First-principles data

- TaPa6LaO19 (P-6c2, hexagonal), no spin: r2SCAN meta-GGA E_f -3.73 eV per atom
- luzonite Ga0.75Al0.25As(100): r2SCAN meta-GGA surface energy per unit area 0.96 J m-2